Q: What does rev-vdW-DF2//r2SCAN+rVV10 give for the ligand transfer F* + TiCl4 → Cl* + TiFCl3, which hands Cl to a top Hf atom (originally bonded to 5 F and 3 O) on fluorinated (-111) surface of monoclinic HfO2 with 18.3 F atoms per nm² (1.31 nm² surface cell) (remark: not checked against measurements; the ligand ends on another atom; the starting site has a lower form; the surface is metastable, as it has a lower form)?
A: The reaction energy from the most stable bound state found to the separated products is 0.88 eV.

Q: What does HISS give for the Ge-Zr pair (Ge_{Si}–Zr_{Si}) in low quartz (silicon dioxide) (total spin moment of 0 μB in the 0 charge state and 1 μB in the -1 charge state) (remark: the same atoms are lower as another defect; the pair isn't bound at some charges)?
A: The ΔQ in the one-dimensional configuration coordinate diagram (0/-1) is 9.49 amu^½ Å and the largest atomic displacement between the 0 and -1 charge states is 0.83 Å.